DFT results

Within DFT (r2SCAN), AuZn2AlTe4 (space group I-42m) is found to have a V/N of 29 Å³/atom.